First-principles data

## monoclinic AlRhO<sub>3</sub> [C2/m]
r2SCAN results
degree of cancellation of the positive thermal expansivity contribution by negative-γ phonon modes at room temperature (r2SCAN meta-GGA): 7 %
mean linear thermal expansion coefficient at room temperature within the full quasi-harmonic approximation (r2SCAN): 3.2 10⁻⁶/K

## pyrochlore Lu<sub>2</sub>Mn<sub>2</sub>O<sub>7</sub>(111) surface
r²SCAN+U results
remark: may be polar
E<sub>surf</sub>: 1.58 J m⁻²

## monoclinic ThTeSe<sub>2</sub> [Pm]
HSE06 results
calculated E<sub>g</sub>: 1.32 eV

## monoclinic Lu<sub>2</sub>Hf<sub>2</sub>N<sub>3</sub> [C2/m]
r2SCAN results
formation energy from the elements: -1.70 eV per atom

## tetragonal TiOsIr<sub>2</sub> [P4/mmm]
r2SCAN results
mass density: 18.07 g/cm^3
energy relative to the most stable decomposition products: 90 meV/atom
E<sub>coh</sub>: 7.33 eV per atom
density of states at the Fermi level: 0.85 per eV per atom

## monoclinic Ti<sub>3</sub>V<sub>2</sub>O<sub>11</sub> [C2/c]
r²SCAN+U results
cell volume per atom: 10.4 Å³ per atom

## cubic Be<sub>8</sub>BC<sub>3</sub> [Pm-3m]
r2SCAN results
mass density: 2.34 g/cm^3
energy relative to the most stable decomposition products: 77 meV/atom
E<sub>coh</sub>: 5.10 eV per atom
density of states at the Fermi level: 0.15 per eV per atom

## Mg8Ti3TaCO7N4 [P63mc]
r²SCAN, from the optical spectrum results
intraband plasma energy ħω_p: 1.91 eV

## rhombohedral ScTiTaWC<sub>4</sub> [R3m]
PBEsol results
bulk elastic modulus: 287 GPa

## zinc blende magnesium selenide
r2SCAN results
calculated minimum direct band gap: 3.33 eV
expt.: band gap 4.0 eV (zincblende)

## orthorhombic BeAl<sub>2</sub>S<sub>4</sub> [Pnma], start: r²SCAN, carriers: holes
G0W0@r²SCAN results
hole mass m<sub>h</sub> at the G_0W_0 level (min. over directions): 1.23 mₑ
G0W0 hole effective mass along the heaviest direction: 2.34 mₑ
assured hole density-of-states effective mass (G0W0): 4.08 mₑ
G0W0 Fermi surface complexity factor for holes: 3.8
assured hole complexity factor (G0W0): 3.8

## tetragonal Be<sub>3</sub>MnSe<sub>4</sub> [I-42m]
HSE06 results
calculated minimum direct band gap: 3.13 eV
calculated E<sub>g</sub> (with SOC): 3.06 eV